compound & space group & system & functional & remark & overall reaction energy per atom removed [eV] \\
\hline
(110) MgF2 surface & - & reaction Mg* + 2 F* + SiH4(g) → Mg vacancy + MgHF(g) + SiH3F(g) at a top Mg atom (originally bonded to 5 F), 1.58 nm² surface cell & r2SCAN+rVV10 & this method missed its lab check on which materials etch & 6.72 \\
bulk LaF3 crystal & P-3c1 & etch reaction LaF3(s) + NMe3(g) → LaF3(NMe3)(g) & r2SCAN+rVV10 & - & 3.41 \\